Computed values

According to r2SCAN+rVV10, the (010) surface of Sr2MgSb2 (Cmc21) (8.8 Å film) (remark: doubtful: it includes the strain energy of another functional's geometry) has a γ_surf of 0.73 J m-2.
At the BEEF-vdW level, the (010) surface of Pt5NiGeSi2 (Amm2) (17.3 Å film) shows an electron work function of 5.29 eV.
According to r2SCAN+rVV10, Nb3VCr2Co2 (I4mm) (remark: doubtful: a missing or small moment may come from starting with too little spin, or none) has an electronic density of states near the Fermi level (within about 0.4 eV) of 0.955 states/eV per atom and a mixing enthalpy with respect to P4/mmm V₂CrCo and P4/mmm Nb₂CrCo of 45.31 meV/atom.
At the HSE06 level, a thin (010)-oriented layer of AgCo₂NiF₈ (around 10 Å in thickness, indices relative to the ordered structure's axes, outermost F exchanged for H) shows an electronic density of states near the Fermi level (within about 0.2 eV) of 0.117 states/eV per atom, a spin polarisation of the electronic states near the Fermi level of -6.30 % and a maximum spin magnetic moment on a single atom of 2.788 Bohr magnetons.